At the HSE06 hybrid DFT level, NaCuO2 (space group Cmcm) (temperature: 300) shows a phonon thermal conductivity in the direction of highest conductivity at room temperature from HSE06 Boltzmann transport calculations of 15.48 W/m·K, a HSE06-BTE average κ_lat at room temperature with no isotope scattering of 7.40 W/m·K, a HSE06-BTE ratio of four-phonon to total scattering for heat-conducting modes at room temperature of 17.1 %, a phonon MFP at 50% of cumulative κL at room temperature from the HSE06 Boltzmann transport equation of 6.8 nm, an a-axis lattice thermal conductivity at room temperature (BTE, HSE06) of 2.70 W/m·K and a lattice thermal conductivity κb at room temperature from HSE06 BTE calculations of 3.79 W/m·K.

At the r2SCAN meta-GGA level, YSe2 (space group P4/nmm) shows a hyperbolic bandwidth of 1.73 eV, a CIELAB chroma C*ab of 28, a L* of 63, a redness (a*) of 17, a CIELAB b* of 23 and a minimum plasma energy over polarizations of 0.23 eV.

At the r2SCAN meta-GGA level, Pd5CuZn3 (space group P-31m) shows a total magnetic moment per atom of 0.00 Bohr magnetons per atom.

At the r2SCAN meta-GGA level, Ni2GaGe (space group Fm-3m) shows a calculated density of 8.86 g/cm³, an energy relative to the most stable decomposition products of 162 meV/atom, a cohesive energy per atom of 4.18 eV atom⁻¹ and a density of states at the Fermi level of 0.34 per eV per atom.

According to r2SCAN meta-GGA, Ti3ON (010) (space group Imm2) has a WF of 3.16 eV.

According to r2SCAN+rVV10, Pt2S5 (space group Pmmm) has a calculated density of 6.71 g/cm³, an energy relative to the most stable decomposition products of 308 meV/atom, a cohesive energy per atom of 4.02 eV atom⁻¹ and a density of states at the Fermi level of 0.45 per eV per atom.

At the linear response in r2SCAN level, Ba3Nb4O12 (space group Im-3m) (spin-orbit: if heavy) shows a λe-ph of 0.23.

At the DFT-LDA level, NbB2 (space group I41/amd) shows a total magnetic moment per atom of 0.00 Bohr magnetons per atom.

At the Boltzmann equation in r2SCAN, with Mn's mass set to 28.1 level, MnGeO4 (space group Cmmm) (temperature: 300, mass of: Mn, mass: 28.1) (remark: without scattering by spins) shows a b-axis lattice thermal conductivity at room temperature (BTE, r2SCAN) with the atomic mass of one element changed of 32.53 W/m·K and a κL along c at room temperature (r2SCAN BTE, mass of one atomic species changed) of 64.07 W/m·K.

According to r2SCAN+U, KNi2CoO6 (space group Cmcm) (temperature: 300) has a lattice thermal conductivity along the most conductive direction at room temperature (BTE, r2SCAN+U) of 57.42 W/m·K, a directionally averaged isotopically pure lattice thermal conductivity κ_lat at room temperature from the Boltzmann transport equation with r²SCAN+U of 38.99 W/m·K, a four-phonon contribution to the total scattering rate of heat-carrying phonons at room temperature (BTE, r2SCAN+U) of 9.5 %, a mean free path at which the normalized cumulative κph reaches 0.5 at room temperature in r²SCAN+U BTE calculations of 42.5 nm, a κL along a at room temperature (BTE, r2SCAN+U) of 50.18 W/m·K and a lattice thermal conductivity along the b axis at room temperature (BTE, r2SCAN+U) of 57.42 W/m·K.

According to r2SCAN meta-GGA, L12 MnNi3 (space group Pm-3m) has a shear elastic modulus of 100 GPa and an E of 256 GPa.

At the r2SCAN meta-GGA level, HfTa8MoGa2 (space group Cccm) shows a total magnetic moment per atom of 0.00 Bohr magnetons per atom.

According to r2SCAN+rVV10, BeAlAsSe (space group R3m) has a shear elastic modulus of 46 GPa and an E of 115 GPa.

At the Meep, on r2SCAN+U with the gap of HSE06 level, AlV7O16 (space group C2/c) (gap: HSE06, wavelength: 365, period: 100, width: 30, height: 150) shows a polarization extinction ratio (PER) of the wire grid at 365 nm of 4.4 dB and a pass-axis transmittance of the wire grid at 365 nm of 89 %.

According to HSE06 hybrid DFT, Ba4In2Te2Se5 (space group P4/mbm) has a computed bandgap of 2.66 eV.

According to r2SCAN meta-GGA, Mg2VIr3 (space group P4/mmm) (remark: the magnetic order is undecided) has a total magnetic moment per atom of 0.00 Bohr magnetons per atom.

At the r2SCAN meta-GGA level, the (101) surface of Ag3SbTe4 (space group I-42m) shows a surface energy of 0.23 J/m^2.

At the HSEsol level, HgZnSi2As4 (space group P2221) shows a volume of 22.2 A^3/atom.

According to r2SCAN meta-GGA, PbMg4GeV2O12 (space group I-42d) has a shear elastic modulus of 55 GPa and an E of 144 GPa.

At the MPB, on r2SCAN+rVV10 with the gap of HSE06 level, Pt5Hf4SnS20 (space group C2/m) shows a minimum waveguide pitch (two guides, λ = 1310 nm) of 924 nm.

According to HSE06 hybrid DFT, ZrTiO4 (space group P21212) has an a-axis lattice thermal conductivity at room temperature (BTE, HSE06) of 3.78 W/m·K, a lattice thermal conductivity κb at room temperature from HSE06 BTE calculations of 4.24 W/m·K, a lattice part of the thermal conductivity parallel to c at room temperature (Boltzmann transport theory, HSE06 hybrid DFT) of 2.78 W/m·K, a phonon MFP at 50% of cumulative κL at room temperature from the HSE06 Boltzmann transport equation of 19.7 nm, a HSE06-BTE average κ_lat at room temperature with no isotope scattering of 3.62 W/m·K and a HSE06-BTE ratio of four-phonon to total scattering for heat-conducting modes at room temperature of 13.2 %.

According to HSE06 hybrid DFT, Pb4ZrTi3O12 (space group I4mm) has a volume of 13.8 A^3/atom.

At the perturbation theory (r2SCAN) level, KNaAl2Bi2Sb6 (space group Pmn21) (temperature: 600, bands: hse06, carriers: electrons, doping: 19) shows an electronic contribution to the dielectric constant as entered in AMSET of 13.5.

At the DFT (PBEsol) level, YTh2H6 (space group Immm) shows a calculated density of 8.13 g/cm³, an energy relative to the most stable decomposition products of 4 meV/atom and a density of states at the Fermi level of 0.20 per eV per atom.

At the r2SCAN meta-GGA level, TaW2C2 (space group R-3m) shows a shear elastic modulus of 153 GPa and an E of 400 GPa.

According to DD-r2SCANH with spin-orbit coupling, Ba3Y2O6 (space group I4/mmm) has a lowest direct band-to-band transition energy minus band gap in DD-r2SCANH of 0.00 eV.

At the r2SCAN with independent particles and HSE06's gap, at long wavelengths level, KInBr2 (space group Cmcm) shows a zero-frequency birefringence at the independent-particle level of 0.199 and a n(0) (IPA) of 2.18.

At the r2SCAN meta-GGA level, LiVF6 (space group R-3) shows a volume of 12.0 A^3/atom.

According to r2SCAN+U, Cs4Li3Fe2Cr3O16 (space group P3) has a volume of 18.0 A^3/atom.

At the Boltzmann transport with scattering in proportion to the density of states (r2SCAN's bands fitted to HSE06's, with spin-orbit coupling) level, CdZnAs2 (space group Pca21) (temperature: 600, bands: hse06, doping: 19) shows an n-type Seebeck coefficient S (10¹⁹ cm⁻³, 600 K, DOS-proportional scattering) of -293 μV K⁻¹ and a Seebeck coefficient at 600 K and a hole concentration of 10¹⁹ cm⁻³ (scattering rate proportional to the DOS) of 238 μV K⁻¹.

At the HSE06 with spin-orbit coupling level, Pb2SnC6N3H24I7Br2 (space group P1) shows a HSE06 band gap including spin-orbit coupling of 1.28 eV, a HSE06 spin-splitting energy ΔE at the VBM of 30 meV, a VBM k-linear spin-splitting strength (HSE06+SOC) of 0.78 eV Å, a Rashba-like share of the spin pattern at the top of the valence band (HSE06 hybrid functional) of 60 %, a proportion of spin along one axis at the top of the valence band (HSE06 functional) of 85 % and an overall proportion of VBM spin polarization along one axis from HSE06 of 85 %.

At the r2SCAN+rVV10 level, ZnCN2 (110) (space group P42/mmc) shows a VBM depth below vacuum of 5.85 eV.